{"formula": "Ni2CuAl4", "sg": "R-3m", "case": "(11-20) surface, 8.1 Å film", "xc": "GGA-PBEsol", "density of electronic states g(E) within roughly 0.2 eV on either side of the Fermi level [states/eV per atom]": 0.465}